* H-covered Si(001)-2×1 with rebonded SB steps, reaction Si2H6(g) + H* → Si2H5* + H2(g) (exchange with a surface group; the molecule's Si atom gives one of its own H atoms to the leaving group, and takes the surface's) at a surface Si atom that is rebonded to a step, A = 4.73 nm² per surface cell: transition-state theory on ωB97M-V//r2SCAN+rVV10 with a CCSD(T) cluster correction (remark: not checked against measurements) log10 of the surface reaction rate constant in s⁻¹, starting from the adsorbed state, at 800 °C 3.0, log10 of the surface reaction rate constant in s⁻¹, starting from the adsorbed state, at 1000 °C 4.7
* low-cristobalite SiO<sub>2</sub>(101) with 4.9 single silanol groups per square nanometre, reaction O-Mo(NMe2)3* → O-MoH(NMe2)2* + MeN=CH2 (β-hydride elimination; following O-H* + Mo(NMe2)4 → O-Mo(NMe2)3* + HNMe2; the grafted Mo is bonded to one O of the surface), A = 1.63 nm² per surface cell: transition-state theory on HSE06-D3(BJ)//r2SCAN+rVV10 (remark: not checked against measurements; the products lie above the transition state) log10[k(100 °C)/s⁻¹] -1.2, log10[k(200 °C)/s⁻¹] 1.7, log10[k(300 °C)/s⁻¹] 3.6, log10[k(400 °C)/s⁻¹] 5.0
* Si(001)-(2×1)-H surface, reaction Ge (second layer) + Si (top layer) → Ge (top layer) + Si (second layer) (direct exchange between the top two layers; the two bonded atoms swap places directly, with no adatom or vacancy to help), A = 2.36 nm² per surface cell: transition-state theory on RPBE//r2SCAN+rVV10 (remark: not checked against measurements; a bare dimer is flat rather than buckled in some state; a higher saddle may lie on the way) log10[k(400 °C)/s⁻¹] -10.9, log10[k(600 °C)/s⁻¹] -5.0, log10[k(800 °C)/s⁻¹] -1.4, log10[k(1000 °C)/s⁻¹] 1.2